First-principles data

VO2 in I4/m, at 15 GPa by PBE → change in volume -11.71 %
Ba3B2As4 in P212121, P = 8 GPa by PBEsol → change in volume -20.50 %
GaAlNP in R3m, P = 6 GPa by PBE → change in volume -5.229 %
Zn5S4Se in R3m, P = 12 GPa by PBEsol → change in volume -11.38 %
ScB5N6 in R32, at 1 GPa by PBE+D3(BJ) → change in volume -2.301 %
TiTaNbN3 in P3m1, P = 20 GPa by PBEsol → change in volume -5.292 %
Ga2SeS in R3m, P = 1.5 GPa by PBE+D3(BJ) → change in volume -4.108 %
Sn2Si2CGe3 in R3m, at 1 GPa by r2SCAN → change in volume -1.347 %